First-principles data

Compound	System	Functional	Remark	Result
tetragonal P42/nmc Hf0.5Zr0.5O2 with Ba substituting 3.12% of the cation sites and charge-compensating vacancies on 1.56% of the O sites	clamped to the polar phase's (111) plane at -3% biaxial strain, in its own lowest orientation, one quasi-random Zr16Hf15BaO63 cell	r2SCAN+rVV10	the tetragonal cell is distorted, and is tetragonal only on average	mean Z* of Ba 2.81 e; mean Z* of Hf 5.09 e; mean Z* of Zr 5.22 e; mean Z* of O -2.58 e
P21/c Hf0.5Zr0.5O2 with 6.25% of the cations replaced by Ba, charge-balanced by O vacancies at 3.12% site concentration	clamped to the polar phase's (111) plane at -2% biaxial strain, in its own lowest orientation, one quasi-random Hf15Zr15Ba2O62 cell	r2SCAN+rVV10	-	mean Z* of Ba 2.88 e; mean Z* of Hf 5.18 e; mean Z* of Zr 5.23 e; mean Z* of O -2.61 e
polar orthorhombic (Pca21) ZrO2 with Ba on 6.25% of the cation sites and compensating vacancies on 3.12% of the O sites	(111) film at 0% biaxial strain, one quasi-random Zr30Ba2O62 cell	r2SCAN+rVV10	-	mean Z* of Ba 2.85 e; mean Z* of Zr 5.33 e; mean Z* of O -2.67 e
tetragonal P42/nmc ZrO2 with Ba substituting 3.12% of the cation sites and charge-compensating vacancies on 1.56% of the O sites	clamped to the polar phase's (001) plane at -3% biaxial strain, in its own lowest orientation, one quasi-random Zr31BaO63 cell	r2SCAN+rVV10	-	mean Z* of Ba 2.86 e; mean Z* of Zr 5.43 e; mean Z* of O -2.72 e